Calculated properties

## cubic NiAl (space group Pm3̄m, cubic), stretched along [100] with all other stress components relaxed to a constant 2 GPa hydrostatic tension, stress and strain in excess of their hydrostatic values
DFT (r2SCAN) results
remark: not checked against measurements; in r2SCAN an instability sets in before the peak
ideal tensile strength σ_ideal at the first Cauchy stress maximum: 42.3 GPa
critical engineering strain εc at peak tensile stress: 60 %